Calculated properties

| crystal | symmetry | system | theory | lattice parameter along the a axis [angstrom] | c-axis lattice parameter [angstrom] | mean dopant–neighbour distance over the 6 closest atoms [angstrom] | atomic volume change ΔΩ/Ω0 [%] |
|---|---|---|---|---|---|---|---|
| CaZn2Sb2 | P-3m1 | bismuth-for-calcium substitution (Bi_Ca), on 1 of 6 sublattice sites | PBE | 4.508 | 7.494 | 3.213 | 0.785 |